Calculated properties

Q: What does MACE-MPA-0 (machine-learned potential) give for tetragonal BaSr2Ru3O9 (P4/mmm) (+1% equibiaxial strain in (100), other strain components zero)?
A: The strain energy is 2.814 meV atom⁻¹ and the average in-plane stress (tensile positive) is 3.409 GPa.

Q: What does DFT (PBE) give for Pb2MgSSe2 (Immm) (+3% biaxial strain in the (010) plane)?
A: The strain energy is 18.16 meV atom⁻¹ and the average in-plane stress (tensile positive) is 3.299 GPa.

Task: estimate the PET-OMat-S (machine-learned potential) result for tetragonal Pd3Au5 (P4mm).
Answer: lowest optical phonon frequency at Γ (imaginary shown as negative) 33.43 cm⁻¹

Q: What does LDA (VWN) give for hexagonal LuMn5 (P6/mmm) (constrained to the LuNi5 lattice)?
A: The density of electronic states g(E) within roughly 0.2 eV on either side of the Fermi level is 1.824 states/eV per atom and the maximum local spin moment is 0.002 Bohr magnetons.

Task: estimate the DFT (r2SCAN) result for HfSn3O8 (I-42m) (at 10 GPa).
Answer: calculated band-gap energy 2.81 eV

Task: estimate the rev-vdW-DF2 result for tetragonal Sr3Co2Se5Cl2 (I4/mmm).
Answer: ρ 4.915 g/cm3, mean nearest-neighbour distance 2.616 Å, length of lattice vector a 4.452 Å, unit-cell parameter c 28.86 Å and mean Se-site bond distance (CN = 2) 2.341 Å

Task: estimate the DFT (PBEsol) result for orthorhombic Hf3TiO8 (Amm2).
Answer: volume 10.5 A^3/atom

Task: estimate the PET-MAD-S 1.6 (machine-learned potential) result for rhombohedral Be2Cd2SeTe3 (R3m).
Answer: heat of formation -0.54 eV atom⁻¹